Ti3CoNi2 (space group Immm) | MACE-MPA-0 (machine-learned potential) | energy of mixing from TiCo and TiNi in the Immm structure: 12.37 meV/atom